Simulation summary

With DFT-HSE06, we obtain for Hf on Al's site next to Zn on Al's site in α-Al2O3 in R-3c (in its lowest form at each charge) (remark: the supercell may bias an open shell's anisotropy; not checked against measurements) a ΔE_form at ε_vol = -1.5% (hydrostatic), q = -1, EF at VBM of 427 meV, a ΔE_form at ε_vol = +1.5% (hydrostatic), q = -1, EF at VBM of -417 meV, a ΔE_form (-2% biaxial strain, (001) plane, q = -1, EF at VBM) of 875 meV, a ΔE_form (+2% biaxial strain, (001) plane, q = -1, EF at VBM) of -1109 meV, a strain-induced shift in formation energy for the lowest-energy defect orientation, uniaxial stress along [100], -1% strain, q = -1, EF = E_VBM of 127 meV and a strain-induced shift in formation energy for the lowest-energy defect orientation, uniaxial stress along [100], +1% strain, q = -1, EF = E_VBM of -227 meV.

With DFT-HSE06, we obtain for Re on Ge's site in diamond-cubic Ge in Fd-3m (in its lowest form at each charge) a formation energy relative to the unstrained crystal at -1.5% hydrostatic volume strain, defect charge 0 of 1 meV, a formation energy relative to the unstrained crystal at +1.5% hydrostatic volume strain, defect charge 0 of 0 meV, a change in defect formation energy at -2% biaxial strain in the (001) plane, most favorable orientation, charge state 0 of -38 meV, a ΔE_form (-1% strain, uniaxial stress ∥ [110], q = 0, most stable orientation) of -8 meV and a ΔE_form (+1% strain, uniaxial stress ∥ [110], q = 0, most stable orientation) of -5 meV.

With DFT-HSE06, we obtain for Ge on Al's site next to Li on Al's site in wurtzite AlN in P63mc (in its lowest form at each charge) (remark: not checked against measurements) a formation energy relative to the unstrained crystal at -1.5% hydrostatic volume strain, defect charge 0 of 68 meV, a formation energy relative to the unstrained crystal at +1.5% hydrostatic volume strain, defect charge 0 of -75 meV, a ΔE_form (-2% biaxial strain, (001) plane, q = 0) of 198 meV, a ΔE_form (+2% biaxial strain, (001) plane, q = 0) of -232 meV, a ΔE_form (-1% strain, uniaxial stress ∥ [100], q = 0, most stable orientation) of 35 meV and a ΔE_form (+1% strain, uniaxial stress ∥ [100], q = 0, most stable orientation) of -42 meV.

Calculations on Sc on Ga's site next to interstitial N in wurtzite GaN in P63mc (in its lowest form at each charge) with DFT-HSE06 (remark: not checked against measurements) yield a ΔE_form at ε_vol = -1.5% (hydrostatic), q = -1, EF at VBM of 312 meV, a ΔE_form at ε_vol = +1.5% (hydrostatic), q = -1, EF at VBM of -304 meV, a ΔE_form (+2% biaxial strain, (001) plane, q = -1, EF at VBM) of -918 meV, a strain-induced shift in formation energy for the lowest-energy defect orientation, uniaxial stress along [100], -1% strain, q = -1, EF = E_VBM of 34 meV and a strain-induced shift in formation energy for the lowest-energy defect orientation, uniaxial stress along [100], +1% strain, q = -1, EF = E_VBM of -240 meV.

With DFT-HSE06, we obtain for an Al-for-Si substitution complexed with a vanadium-for-Si substitution in 4H-silicon carbide (in its lowest form at each charge) (remark: not checked against measurements) a ΔE_form at ε_vol = -1.5% (hydrostatic), q = -1, EF at VBM of 164 meV, a ΔE_form at ε_vol = +1.5% (hydrostatic), q = -1, EF at VBM of -161 meV, a ΔE_form (-2% biaxial strain, (001) plane, q = -1, EF at VBM) of 370 meV, a ΔE_form (+2% biaxial strain, (001) plane, q = -1, EF at VBM) of -566 meV, a strain-induced shift in formation energy for the lowest-energy defect orientation, uniaxial stress along [100], -1% strain, q = -1, EF = E_VBM of 10 meV and a strain-induced shift in formation energy for the lowest-energy defect orientation, uniaxial stress along [100], +1% strain, q = -1, EF = E_VBM of -137 meV.

With DFT-HSE06, we obtain for the C_N-C_N associate in β-silicon nitride (in its lowest form at each charge) (remark: not checked against measurements) a formation energy relative to the unstrained crystal at -1.5% hydrostatic volume strain, defect charge 0 of 97 meV, a formation energy relative to the unstrained crystal at +1.5% hydrostatic volume strain, defect charge 0 of -99 meV, a ΔE_form (-2% biaxial strain, (001) plane, q = 0) of 578 meV, a ΔE_form (+2% biaxial strain, (001) plane, q = 0) of -643 meV, a ΔE_form (-1% strain, uniaxial stress ∥ [100], q = 0, most stable orientation) of 86 meV and a ΔE_form (+1% strain, uniaxial stress ∥ [100], q = 0, most stable orientation) of -91 meV.

Calculations on the Y_La-Oᵢ associate in A-lanthana (in its lowest form at each charge) with DFT-HSE06 (remark: not checked against measurements) yield a ΔE_form at ε_vol = -1.5% (hydrostatic), q = +2, EF at VBM of 180 meV, a ΔE_form at ε_vol = +1.5% (hydrostatic), q = +2, EF at VBM of -179 meV, a ΔE_form (+2% biaxial strain, (001) plane, q = +2, EF at VBM) of -171 meV, a strain-induced shift in formation energy for the lowest-energy defect orientation, uniaxial stress along [100], -1% strain, q = +2, EF = E_VBM of 80 meV and a strain-induced shift in formation energy for the lowest-energy defect orientation, uniaxial stress along [100], +1% strain, q = +2, EF = E_VBM of -16 meV.

Calculations on Mg_Ti in B1 titanium carbide with DFT-PBEsol (remark: not checked against measurements) yield a hydrostatic strain-induced shift in formation energy at ΔV/V = -1.5% of 66 meV, a hydrostatic strain-induced shift in formation energy at ΔV/V = +1.5% of -68 meV, a ΔEf at -2% biaxial strain in the (001) plane of 123 meV, a ΔEf at +2% biaxial strain in the (001) plane of -151 meV, a formation energy relative to the unstrained crystal at -1% strain under [100] uniaxial stress of 27 meV and a formation energy relative to the unstrained crystal at +1% strain under [100] uniaxial stress of -30 meV.